Simulation summary

NbReGe2Si2 (space group Cm, No. 8) / MACE-MPA-0 (machine-learned potential) / bulk modulus: 174 GPa
Ge2Sc2Te5 (space group P-3m1) / rVV10 / elastic constant C13: 20.48 GPa / elastic constant C33: 54.94 GPa / elastic constant C44: 16.94 GPa